DFT results

Ba5Bi3 (P63/mcm), K substituting for Ba (14-fold site), 1 in 20 by r2SCAN+D3(BJ)-ATM -> substitution energy 0.46 eV
tetragonal Ba3In2O5Se (P4/mmm, no. 123), Bi atom occupying a Se lattice site, sublattice concentration 1/4 by SOGGA (remark: doubtful: it includes the strain energy of another functional's geometry) -> substitution energy 2.80 eV
Ba2Ru7O18 (P-1), Al substituting for O (site 3 of 9), 1 in 18 by r2SCAN -> substitution energy -0.16 eV
monoclinic ZrTiSn2S8 (P2/m, no. 10), Br atom occupying a S lattice site (next to 2 Sn and 1 Ti), sublattice concentration 1/16 by vdW-DF (remark: doubtful: it includes the strain energy of another functional's geometry) -> substitution energy -0.97 eV